crystal	space group	system	functional	remark	result
individual Ir ad-atom on Ir(111) whose topmost layer has one in four atoms replaced by Al	-	-	RPBE	not checked against measurements; the added element's arrangement is assumed	lowest-barrier direction's hop activation energy 0.379 eV
otherwise H-covered Si(001)-2×1	-	reaction SnCl2(g) → SnCl2* (addition to dangling bonds; the Sn atom bridges the two sites) at the two atoms of one dimer (bare Ge and bare Ge), 2.36 nm² cell	r2SCAN+rVV10	its k-points omit Γ, so the gap may be too wide	highest occupied level of the slab relative to the vacuum level before the reaction -5.28 eV; E_LUMO of the slab vs. vacuum (before the step) -4.05 eV
TiF* → Ti* + F* on the Si-terminated C49-TiSi2(021) surface (a < c < b)	-	-	rev-vdW-DF2	this method missed its lab check	transition-state energy relative to the adsorbed reactant 1.04 eV
alpha-quartz SiO2	P3221, no. 154	missing Si atom (VSi), charge -3, spin 1/2, about C1 symmetry, nucleus: Si with 4 O at 1.61 to 1.64 Å, 1.61 Å from the atom with the most spin	r2SCAN on HSE06 geometries	HSE06, which gave the structure, may spread the hole too far; the isotropic part lacks core polarization	²⁹Si isotropic hyperfine coupling constant 36.7 MHz; anisotropic ²⁹Si hyperfine constant b (A∥ = a + 2b) -1.74 MHz
NH2/NH-terminated amorphous Si3N4 (4.3 NH2/nm², 4.3 NH/nm²)	-	reaction Mo(MeCp)(CO)2(NO) → Mo(MeCp)(CO)(NO)* + CO (Mo(MeCp)(CO)2(NO) = dicarbonyl(methylcyclopentadienyl)(nitrosyl)molybdenum), 1.16 nm² cell	optB88-vdW//r2SCAN+rVV10	not checked against measurements; its edge-sharing tetrahedra may be unusually reactive; one patch of a glass that a learned potential made; the slab has a lower form	reaction energy from the separated reactants to the adsorbed products -0.10 eV; reaction energy from the separated reactants to the separated products 0.14 eV; byproduct desorption energy, E_des 0.24 eV
BH2OC(CH3)(CHC(CH3)(O))/Mo(110)	-	-	RPBE//rev-vdW-DF2	the same calculation in rev-vdW-DF2 missed its lab check	Ead (negative = bound) -1.35 eV; reaction energy of formation from gaseous BH3, H2O, CH4 and H2 3.29 eV
the gas-phase reaction InCl2(NHEt) → InCl2(NH2) + C2H4	-	-	transition-state theory on ωB97M-V	not checked against measurements	log10[k∞(200 °C)/s⁻¹] -18.0; log10[k∞(300 °C)/s⁻¹] -12.5; log10[k∞(400 °C)/s⁻¹] -8.7
bare Ru(0001) surface	-	reaction Hf(MeCp)2Me(OMe) → Hf(MeCp)2(OMe)* + Me* (Hf(MeCp)2Me(OMe) = methoxo(methyl)bis(methylcyclopentadienyl)hafnium) at a full inhibitor layer of (dimethylamino)trimethylsilane (bound by SiMe3(NMe2) → SiC5H14N* + ½ H2; 1.9 per nm²), 1.57 nm² cell, gas at 10 Pa	transition-state theory on rev-vdW-DF2//r2SCAN+rVV10	not checked against measurements; from a constrained structure, not a true saddle; the inhibitors move aside, over an unknown barrier; the top may be a constrained point on the way into the layer; with estimated vibrations	decadic logarithm of the rate coefficient in s⁻¹ for reaction out of the adsorbed state at 250 °C -0.3
cubic BAs	F-43m, no. 216	Ta dopant on a B site (TaB)	DFT-HSE06	spin-orbit coupling matters here, and is left out; less sure for a partly filled d or f shell; a charge may not be stable	(+/2+) level relative to the valence band maximum 0.17 eV; (+/2+) level's depth below the conduction band minimum 1.66 eV; (2-/-) level relative to the valence band maximum 1.70 eV; (2-/-) level's depth below the conduction band minimum 0.13 eV
a stack of amorphous HfO2 between W(110) electrodes	-	interface 1	DFT-r2SCAN	one small model of the interface	electrode/dielectric interfacial bond density, W (electrode) to Hf (oxide) 4.4 per nm²; average W-Hf bond length at the electrode/oxide interface, from electrode to oxide 3.10 angstrom; electrode/dielectric interfacial bond density, W (electrode) to O (oxide) 12.3 per nm²; average W-O bond length at the electrode/oxide interface, from electrode to oxide 2.17 angstrom
an isolated pair of neutral Se and Ir atoms	-	lowest electronic state found	scalar-relativistic r2SCAN	-	energy of the second-lowest electron configuration found relative to the lowest at r = 0.4 Å 0.67 eV; energy of the second-lowest electron configuration found relative to the lowest at r = 1 Å 0.82 eV; energy of the second-lowest electron configuration found relative to the lowest at r = 1.1 Å 0.29 eV; energy of the second-lowest electron configuration found relative to the lowest at r = 1.2 Å 0.84 eV; energy of the second-lowest electron configuration found relative to the lowest at r = 1.6 Å 0.95 eV; energy of the second-lowest electron configuration found relative to the lowest at r = 1.8 Å 0.16 eV
N–Si bond cleavage in adsorbed SiN, leaving N* and Si*, on Al3Ta(110) with Al termination	-	-	optB88-vdW//rev-vdW-DF2	the same calculation in rev-vdW-DF2 missed its lab check; the top lies below the separated reactants or products	transition-state energy relative to the adsorbed reactant 0.89 eV
Si(001)-(2×1):H surface (termination intact outside the sites involved)	-	band of the Si-H stretch of SiH bonded to Cl and two Si (one mode per cell) at the reacting site before the step Cl* + H* → HCl(g) (with both atoms from the first of two neighbouring top atoms that aren't dimerised (SiH-Cl and SiH-H); each site atom also has an outer H), 2.4 nm² cell	rev-vdW-DF2	-	harmonic vibrational wavenumber ν̃ 2087 cm-1
4H-SiC(11-20) with an overlayer of SiO2	-	C atom (bonded to 4 Si at 1.83 to 2.10 Å; 1.3 Å from the defect's centre; 0.7 Å into the 4H-SiC from the interface) at an O vacancy (charge 0; 0.6 Å into the amorphous SiO2 from the interface) in a stack	r2SCAN ΔSCF on HSE06 geometries	atoms' shifts narrowly missed their lab check; one small model of the interface	C 1s core-level shift relative to the mean binding energy inside defect-free 4H-SiC 0.03 eV
the aqueous cleavage of the Si-F bond of Si(SiH3)3-F (a cluster model of silicon after a halogen's etch) by OH⁻	-	3 further explicit waters, etchant at 1 mol/L, associative path	ωB97M-V/SMD//B3LYP-D4	this method missed its lab check	relative electronic energy of the pre-reactive complex (separated reactants set to zero) -41.2 kJ mol⁻¹; relative electronic energy of TS1 (Si–O formation and H transfer, separated reactants set to zero) -41.9 kJ mol⁻¹; electronic energy of INT (adduct) relative to infinitely separated reactants -88.9 kJ mol⁻¹; electronic energy of the second transition state (Si–F bond breaking) with respect to the isolated reactants -80.0 kJ mol⁻¹; electronic energy ΔE of the product complex referenced to the free reactants -99.9 kJ mol⁻¹
Sr in place of Hf paired with a vacancy of O at the 180° domain wall on (010) in polar orthorhombic (Pca21) HfO2	-	with the tetragonal pattern kept and the polar layers in register, charge 0, defect at (0, 0, 0) and (0.25, -0.25, 0.25) of the non-polar parent's cell, 3-fold O site, one defect per 53 Å² of wall	HSE06 on r2SCAN+rVV10 geometries	not checked against measurements; the defect partly reverses its neighbours; the defect changes its form as the wall passes; a layer can be half reversed, so the wall's places are only nominal	Eb to the domain wall (positive if attractive) 0.597 eV
polar orthorhombic (Pca21) Hf0.5Zr0.5O2 with Ce on 18.8% of the cation sites	-	stress-free, one quasi-random Hf13Zr13Ce6O64 cell, lowest unconstrained path found for polarization reversal in 32 formula units	DFT-PBEsol	not checked against measurements	switching barrier Eb 16.0 meV per formula unit
t-phase (P42/nmc) ZrO2 with Y dopants on 6.25% of cation sites and both compensating (1.56%) and uncompensated (3.12%) vacancies on the O sublattice	-	stress-free, one quasi-random Zr30Y2O61 cell	r2SCAN+rVV10	this method missed its lab check	direction-averaged clamped-strain static permittivity 39.7; smallest eigenvalue of the static εr tensor at zero strain change 22.0; median principal value of the static relative permittivity tensor, constant strain 44.5; largest principal static dielectric constant at fixed strain 52.8
V_O near the interfaces of a Hf0.5Zr0.5O2/SiO2 bilayer on Si(001)	-	0.1 Å into the amorphous SiO2 from interface 1, the upper (001) face of Si against SiO2, at a site bonded to 2 Si	HISS	one site in one model; shallow levels aren't counted	stable charge state throughout the Si band gap 0.00 e
gaseous FeI(CO)	-	name: carbonyliodoiron	CCSD(T)//ωB97X-D3(BJ)	not checked against measurements	vertical IP 8.39 eV; adiabatic ionisation potential (AIP) 8.06 eV; adiabatic electron affinity EA_ad 1.72 eV
the gas-phase ion-pair formation e⁻ + MoO2S → MoO2⁺ + S⁻ + e⁻	-	-	ωB97M-V//ωB97X-D3(BJ)	not checked against measurements	0 K thermochemical threshold energy 10.51 eV
amorphous In-Ga-Zn oxide (In:Ga:Zn = 3:1:1)	-	In atom (bonded to 6 O; 3.92 Å from the defect) at an O vacancy holding one H (charge +1; as H on metal; the missing O was bonded to 2 In and 1 Ga; nearest metals Ga at 1.6 Å, In at 2.2 Å, In at 2.6 Å, In at 3.2 Å and In at 3.6 Å)	HSE06 on r2SCAN geometries	such values missed their lab check, which had only other elements; a learned potential made the glass; the sign means little, as η is near 1	¹¹⁵In NMR quadrupolar coupling parameter C_Q -173 MHz
amorphous oxide with a metal composition of In:Ga:Zn = 1:1:2	-	O atom (bonded to 1 In, 1 Ga and 1 Zn; 2.80 Å from the defect) at an O vacancy (charge 0; the missing O was bonded to 1 Ga and 3 Zn; nearest metals Ga at 1.4 Å, Zn at 1.7 Å, Zn at 2.0 Å, Zn at 2.2 Å and In at 2.9 Å)	HSE06 on r2SCAN geometries	such values missed their lab check; a learned potential made the glass	¹⁷O C_Q 4.93 MHz
NiSi(111), Ni/Si-terminated: cyclo[C(CH2CH3)(SiH2)CHCHCHCH]* → cyclo[C(CH2CH3)(SiH)CHCHCHCH]* + H*	-	-	RPBE//rev-vdW-DF2	not checked against measurements; the surface itself rearranges	reaction energy with each species adsorbed separately -0.93 eV
a-InGaZnO (In:Ga:Zn = 2:1:2) with one O atom replaced by F	-	at an O site originally bonded to Ga at 1.80 Å, Zn at 1.96 Å, In at 2.10 Å	DFT-HSE06	a learned potential made the glass; not checked against measurements; one site in one model; in a larger cell the conduction band may take its electrons	(-/+) level's depth below the conduction band minimum -0.78 eV
amorphous Ga-Zn-O with Ga:Zn = 1:5	-	O atom (neighbours Zn at 1.91 Å (which has 3 O), Zn at 1.98 Å (4 O), Zn at 1.99 Å (4 O), Zn at 2.05 Å (4 O); 2.8 Å from the defect) at an O vacancy (charge +1; the missing O was bonded to 1 Ga and 2 Zn; nearest metals Ga at 1.7 Å, Zn at 1.9 Å, Zn at 2.0 Å, Ga at 3.1 Å and Zn at 3.2 Å)	DFT-r2SCAN	a learned potential made the glass; this form is never the stable one in HSE06	s-channel spin population in the atom's projector augmented-wave sphere 0.004 electrons; l = 1 projected spin population in the atom's PAW augmentation sphere 0.057 electrons
gas-phase reaction Cu(dmap)2 + H2O → Cu(OH)(dmap) + Hdmap	-	dmap: 1-dimethylamino-2-propoxo	r2SCAN-D4//PBE0-D3(BJ)	not checked against measurements	heat of reaction at 298 K (ΔH, negative if exothermic) 92.0 kJ mol⁻¹
amorphous oxide with a metal composition of In:Ga:Zn = 5:1:6	-	O atom (bonded to 2 In and 1 Zn; to 2 In and 2 Zn without the defect; 1.61 Å from the defect) at interstitial H (charge +1; as a hydroxyl; nearest metals Zn at 2.4 Å, Zn at 2.4 Å, In at 2.5 Å, Zn at 2.8 Å and In at 2.9 Å)	DFT-r2SCAN	such values missed their lab check; a learned potential made the glass	¹⁷O C_Q 3.32 MHz; electric field gradient asymmetry parameter 0.33
Ba-substituted perovskite SrTiO3 (1 Ba on Sr sites per 4 formula units)	-	(001) film clamped to the lattice of SrMoO3, space group Pmm2	r2SCAN+rVV10	not checked against measurements; for one orientation of the dopants	elastic strain energy relative to the stress-free state 6.4 meV per formula unit; average biaxial stress (+ tensile, − compressive) 1.9 GPa; biaxial epitaxial strain η (negative = compressive, positive = tensile) 0.94 %
F-substituted β-Ga2O3(010) (rearranged, initially clean, 5.1 O replaced per nm², 2 F per replaced O)	-	reaction O(surface) + 2 HF(g) → 2 F(surface) + H2O(g), 1.37 nm² cell	RPA@PBEsol//r2SCAN+rVV10	not checked against measurements; a rebuilt layer, which a real surface needn't reach	cumulative average reaction energy up to this coverage, starting from zero -2.03 eV
the gas-phase reaction In(OtBu) → In(OH) + Me2C=CH2	-	-	transition-state theory on ωB97M-V//PBE0-D3(BJ)	not checked against measurements	log10[k∞(200 °C)/s⁻¹] -15.0; log10[k∞(300 °C)/s⁻¹] -9.9; log10[k∞(400 °C)/s⁻¹] -6.3
one argon atom on suspended defect-free monolayer 1H-WS2	-	-	rev-vdW-DF2 on r2SCAN+rVV10 geometries	r2SCAN+rVV10 missed its lab check on the few such cases measured; partly strain, at r2SCAN+rVV10's lattice constant	ETS − E_sheet − E_gas for permeation 13.83 eV; permeation barrier from the physisorbed state 13.93 eV